Calculated properties

compound; case; theory; remark; result
gas-phase formation of MoHF4 and SiHCl2F from MoF5 and SiH2Cl2 via ligand exchange; -; ωB97M-V//ωB97X-D3(BJ); not checked against measurements; "ΔH of reaction at 298 K -59.7 kJ/mol; reaction free energy ΔG at 100 °C and 1 bar -60.4 kJ/mol; reaction free energy ΔG at 200 °C and 1 bar -61.1 kJ/mol; reaction free energy ΔG at 300 °C and 1 bar -61.8 kJ/mol; reaction free energy ΔG at 400 °C and 1 bar -62.6 kJ/mol"
an O vacancy with added S near the interface of amorphous Al2O3 on β-Ga2O3(-201); 1.1 Å into the amorphous Al2O3 from interface 1; DFT-HSE06; "one site in one model; shallow levels aren't counted; the passivant doesn't stay bonded at the defect; includes a wider rearrangement of the stack; a more oxidized form may be more stable; its depth differs with its charge"; "favoured charge state q at EF = E_VBM of β-Ga2O3 6 e; stable defect charge with Fermi energy at the conduction band bottom of β-Ga2O3 0.00 e"